Computed values

methylated amorphous SiO2 with 2.8 Si-CH3/nm² and 1.4 OH/nm² (model of SiOCH), reaction O-H* + HfCl4 → O-HfCl3* + HCl at a full inhibitor layer of (dimethylamino)trimethylsilane (bound by SiMe3(NMe2) + H* → SiC3H9* + C2H7N; 0.7 per nm²), 1.45 nm² cell, gas at 10 Pa by transition-state theory on ωB97M-V//r2SCAN+rVV10 (remark: not checked against measurements; one patch of a glass that a learned potential made; the slab may have a lower form; with estimated vibrations) -> Arrhenius activation energy Ea with the adsorbed state as initial state, T = 250 °C 0.60 eV, log10(k/s⁻¹) from the adsorbed state at 250 °C 6.9, decadic logarithm of the reverse reaction rate constant, k in s⁻¹, at 250 °C 8.3, Ea for desorption of the gaseous product (Arrhenius, 250 °C) 0.26 eV, 250 °C desorption rate constant of the gaseous product, as log10(k/s⁻¹) 11.4, log10 of the reaction probability at 250 °C -5.9
InGaZnO4 (amorphous, low density, 5.24 g/cm³), O atom (bonded to 2 Ga and 1 Zn at 1.83 to 2.09 Å), defect-free, quenched sample 5 by DFT-r2SCAN (remark: such values missed their lab check; a learned potential made the glass) -> ¹⁷O QCC (C_Q) 4.62 MHz, EFG asymmetry parameter η 0.68
reaction of adsorbed Cp with adsorbed atomic O to form adsorbed cyclo[CCHCHCHCH] and adsorbed OH on Mo(321) by rev-vdW-DF2 (remark: this method missed its lab check) -> ΔE‡ from the separately adsorbed reactants 1.18 eV
indium gallium oxide (amorphous, 3 In per 1 Ga), Ga atom (with a share of the trapped electrons; neighbours O at 1.86, 1.88 and 1.94 Å; nearest metal In at 2.66 Å; 1.47 Å from the defect) at an O vacancy (charge 0; the missing O was bonded to 3 In and 1 Ga; nearest metals Ga at 1.5 Å, In at 1.8 Å, In at 2.4 Å, In at 3.3 Å and Ga at 3.3 Å) by r2SCAN ΔSCF (remark: not checked against measurements; a learned potential made the glass) -> Ga 2p core-level binding energy shift relative to the Ga average in the defect-free film -0.35 eV
SiF2 adsorbed on the Ru (0001) facet by optB88-vdW//rev-vdW-DF2 (remark: the same calculation in rev-vdW-DF2 missed its lab check) -> energy of adsorption (negative = exothermic) -2.70 eV, formation energy relative to HF(g), SiH4(g) and H2(g) -3.90 eV
H-covered Si(001)-2×1, reaction SiH3CH3(g) + H* → SiH2CH3* + H2(g) (exchange with a surface group; the two bonds swap partners) at a surface Ge atom next to Si, 2.36 nm² cell by RPBE//r2SCAN+rVV10 (remark: not checked against measurements; a state may be no true minimum) -> backward activation energy from the adsorbed product complex 2.21 eV
InTaS2 [P-6m2, #187], r2SCAN structure by LAK + Boltzmann transport with a constant mean free path (remark: the same calculation in r2SCAN missed its lab check; a component's sign depends on the scattering that is assumed; so anisotropic that a polycrystal's value can lie far from the mean) -> ordinary Hall coefficient for B ∥ a and ωcτ ≪ 1 at 295 K (RH < 0 for electrons) 4.53 ×10⁻¹⁰ m³/C, low-field ordinary RH (295 K, H ∥ c) 2.78 ×10⁻¹⁰ m³/C, orientationally averaged weak-field ordinary Hall coefficient at 295 K 3.94 ×10⁻¹⁰ m³/C
adlayer of dmap on Si-terminated NiSi2(111), 1.54 nm² cell, dmap: 1-dimethylamino-2-propoxide by rev-vdW-DF2 (remark: not checked against measurements) -> ΔEf per adsorbate at θ = 4.6 nm⁻² (ref. CH4(g), H2O(g), NH3(g), H2(g)) 3.63 eV
pristine Cu(100), ordered monolayer of the amine C8H19N (R-NH2 → RNH2*, R = octyl), 3.94 molecules per nm², 1 per cell by rev-vdW-DF2 (remark: this kind of calculation missed its lab check) -> monolayer thickness (top atom of the uncoated surface to top atom of the molecules, excluding H) 8.8 Å
6-atom tungsten nucleus on the clean MgO(100) surface, unreacted with the surface by HSE06+D3(BJ)//r2SCAN+rVV10 (remark: the same calculation in r2SCAN+rVV10 missed its lab check; the program warned about an electronic state; the flat form isn't level) -> energy of the heaped or upright form less the flat-lying form -1.76 eV
HfO2 in the amorphous state, one H2O molecule, at one cell's lowest site, centred 2.45 Å from the nearest atom of the undisturbed glass, closest contact H to O 1.56 Å by r2SCAN+rVV10 (remark: not checked against measurements; a learned potential made the glass; for the intact gas, which may also react with the glass) -> E_sol (vs. free gas, < 0 if bound) -1.33 eV, E_sol(with ZPE) − E_sol(without ZPE) 0.13 eV
AuAl2 (gold dialuminide) [Fm-3m, #225], V_Au–O complex by r2SCAN+rVV10 on rescaled r2SCAN geometries (remark: not checked against measurements) -> log10 of the vacancy-to-host-atom ratio at which half of the oxygen is trapped at 100 °C -28.0, log10 of the vacancy-to-host-atom ratio at which half of the oxygen is trapped at 400 °C -15.7, log10 of the vacancy-to-host-atom ratio at which half of the oxygen is trapped at 800 °C -10.0